Calculated properties

[r2SCAN+rVV10] TiOF2 in C2221, at 300 K: median group speed of heat-carrying modes in the direction of best heat conduction = 2.8 km s⁻¹, median lifetime of heat-carrying phonons along the direction of highest thermal conductivity = 4.9 ps